{"formula": "Be3CrO6", "sg": "P-421m", "xc": "HSE06", "calculated energy gap [eV]": 4.06}
{"formula": "Ba3Ti3O6(BO3)2", "sg": "P-62m", "xc": "HSE06", "calculated energy gap [eV]": 3.73}
{"formula": "GdAg4Cu4In3Ga4TeSe15", "sg": "P1, No. 1", "xc": "HSE06", "calculated energy gap [eV]": 1.04}
{"formula": "B2ONH", "sg": "C2/m, No. 12", "xc": "DD-r²SCANH", "calculated energy gap [eV]": 8.15}
{"formula": "ordered CdGa0.5Al0.5AsS", "sg": "P21, No. 4", "xc": "G0W0 with spin-orbit coupling", "calculated energy gap [eV]": 2.12}
{"formula": "Bi2Si4O11", "sg": "P1, No. 1", "xc": "r2SCAN", "calculated energy gap [eV]": 5.08}
{"formula": "NbSb3O8", "sg": "Pc, No. 7", "xc": "G0W0 with spin-orbit coupling", "calculated energy gap [eV]": 3.64}
{"formula": "KTi6Sb8", "sg": "P6/mmm", "xc": "r²SCAN+rVV10", "calculated energy gap [eV]": 0.00}